When delafossite copper aluminum oxide (R-3m) (biaxially strained by +1% in the (10-10) plane) is calculated with PBEsol, the theoretical E_g is 1.79 eV. When TaNi5 (Cmmm) (biaxially strained by -2.25% in the (001) plane) is calculated with PBEsol, the V/N is 11.2 Å^3/atom.